compound	symmetry	case	functional	remark	result
Ni7Zn3	C2/m, no. 12	(010) surface plane, 7.2 Å thick	PBEsol	-	workfunction 4.85 eV
Hg2Zn3Se2Te3	R3m, no. 160	(11-20) surface plane, 6.5 Å thick	BEEF-vdW	doubtful: it includes the strain energy of another functional's geometry	surface formation energy 0.25 J m-2
dihafnium silicide (Hf2Si)	-	(10-10) surface slab, ~12 Å thick	HSE12s	-	workfunction 3.90 eV
Cs2LiBi	Cmcm, no. 63	-	HSE06	-	computed widest band gap in the vicinity of the Fermi level 1.059 eV; computed gap between the highest occupied and lowest unoccupied levels 1.059 eV
Rb3Na2AuSb2	R-3m, no. 166	(11-20) surface plane, 11.5 Å thick	HSE06	-	E_vac − E_CBM 2.01 eV
Ti3TaMo8	Immm, no. 71	-	r²SCAN	-	cell volume per atom 15.9 Å³ per atom
boron monoselenide (BSe)	P-3m1, no. 164	nanosheet, 3L	HSE06+D3	-	computed energy band gap 3.21 eV
rubidium difluoroiodate (RbIO2F2)	Pca21, no. 29	(100) surface plane, 12.7 Å thick	HSE06	-	ionisation energy 7.07 eV
Ta2SiGe3	Amm2, no. 38	-	r²SCAN	-	D(E) averaged from about 0.4 eV below to about 0.4 eV above EF 0.263 states/eV per atom; mixing enthalpy with respect to I4/mmm TaGe2 and I4/mmm TaSi2 15.74 meV per atom
pentatitanium trisilicide (Ti5Si3)	P63/mcm, no. 193	Na_Ti (15-fold site), 1 out of 20	PBEsol	-	substitution energy 3.01 eV
VMo2B2	P4/mbm, no. 127	(101) surface plane, 9.6 Å thick	r²SCAN	-	D(E) averaged from about 0.2 eV below to about 0.2 eV above EF 0.507 states/eV per atom
CrMn2Ni	Fm-3m	(110) surface, 8.0 Å film	PBEsol	doubtful	net magnetic moment μ 1.11 Bohr magnetons per atom